DFT results

[r2SCAN] MgCu2-type SrAl2 (Fd-3m): formation energy = -0.29 eV/atom
[rev-vdW-DF2] B2GaN2P (P3m1): formation energy = -0.67 eV/atom